Computed values

According to transition-state theory on HSE06-D3(BJ)//r2SCAN+rVV10 with a ωB97M-V cluster correction, the etch step (*N)2(*NH)SiH + HF(g) → (*N)(*NH)SiHF + *NH (HF breaking the Si-N back bond (to *N)) on β-Si3N4(0001) with 6.0 Si-H and 6.0 NH per nm² (1.50 nm² cell) (remark: r2SCAN+rVV10 missed its lab check on barriers) has a log base 10 of the number of barrier crossings per second per open site from the gas at 25 °C and 1 Torr of -8.0, a log base 10 of the number of barrier crossings per second per open site from the gas at 250 °C and 1 Torr of -3.7, a log base 10 of the number of barrier crossings per second per open site from the gas at 600 °C and 1 Torr of -1.4, a log10 of the rate constant in s⁻¹ for reaction from the adsorbed state at 25 °C of -5.0, a log10 of the rate constant in s⁻¹ for reaction from the adsorbed state at 250 °C of 2.2 and a log10 of the rate constant in s⁻¹ for reaction from the adsorbed state at 600 °C of 6.0.
According to transition-state theory on rev-vdW-DF2//r2SCAN+rVV10, the reaction Al(CH3)3(g) → Al(CH3)2* + CH3* (dissociative adsorption) at the two atoms of one dimer (bare As and bare As) on clean InAs(001)-(2×4)β2 (the dimer is a top one, 2.96 nm² cell) (remark: r2SCAN+rVV10 missed its lab check on barriers) has a decadic logarithm of the rate per available site in 1/s, from the gas phase over the barrier, at 1 Torr and 400 °C of -3.9, a decadic logarithm of the rate per available site in 1/s, from the gas phase over the barrier, at 1 Torr and 550 °C of -3.1, a decadic logarithm of the rate per available site in 1/s, from the gas phase over the barrier, at 1 Torr and 700 °C of -2.5, a log10 of the rate constant in s⁻¹ from the adsorbed state at 400 °C of 4.1, a log10 of the rate constant in s⁻¹ from the adsorbed state at 550 °C of 5.7 and a log10 of the rate constant in s⁻¹ from the adsorbed state at 700 °C of 6.8.
At the transition-state theory on HSE06-D3(BJ)//r2SCAN+rVV10 with a CCSD(T) cluster correction level, the reaction O-H* + SiH2Me2 → O-SiHMe2* + H2 (first ligand exchange) on α-cristobalite SiO2(101) with 4.9 single silanols per nm² (1.63 nm² cell) (remark: r2SCAN+rVV10 missed its lab check on barriers) shows a decadic logarithm of the rate of passage over the barrier (s⁻¹ per empty site) starting from gas at 1 Torr and 100 °C of -17.2, a decadic logarithm of the rate of passage over the barrier (s⁻¹ per empty site) starting from gas at 1 Torr and 200 °C of -13.3, a decadic logarithm of the rate of passage over the barrier (s⁻¹ per empty site) starting from gas at 1 Torr and 300 °C of -10.8, a decadic logarithm of the rate of passage over the barrier (s⁻¹ per empty site) starting from gas at 1 Torr and 400 °C of -8.9, a log10 of the rate constant (s⁻¹) for reaction from the adsorbed state at 100 °C of -11.1 and a log10 of the rate constant (s⁻¹) for reaction from the adsorbed state at 200 °C of -6.2.
At the transition-state theory on rev-vdW-DF2//r2SCAN+rVV10 level, the etch step (*Ge)2(*GeBr)GeBr + H2O(g) → (*Ge)2(*GeBr)Ge(OH) + HBr(g) (H2O replacing Br) on (2×1)-reconstructed Ge(100) surface with each dimer atom capped by a single Br (1.28 nm² cell) (remark: r2SCAN+rVV10 missed its lab check on barriers) shows a log base 10 of the number of barrier crossings per second per open site from the gas at 25 °C and 1 Torr of -7.2, a log base 10 of the number of barrier crossings per second per open site from the gas at 250 °C and 1 Torr of -3.3, a log base 10 of the number of barrier crossings per second per open site from the gas at 600 °C and 1 Torr of -1.1, a log10 of the rate constant in s⁻¹ for reaction from the adsorbed state at 25 °C of -3.8, a log10 of the rate constant in s⁻¹ for reaction from the adsorbed state at 250 °C of 3.0 and a log10 of the rate constant in s⁻¹ for reaction from the adsorbed state at 600 °C of 6.6.